First-principles data

compound; space group; functional; B_0 [GPa]
ε-nickel nitride; -; DFT (r2SCAN); 222
CuIr2O6; Cmmm; DFT (r2SCAN); 232
CuRbSe; Pnma; r2SCAN+rVV10; 28
B14Mg3Si2; Pm; r2SCAN+rVV10; 138
Ag5Ga3Te8; P-4; DFT (r2SCAN); 46
Gd2MoO6; I41/acd; DFT (r2SCAN); 120
KVO2(SO4)·3H2O; P21; r2SCAN+rVV10; 39
Ca2K2O12S3; P212121; DFT (r2SCAN); 28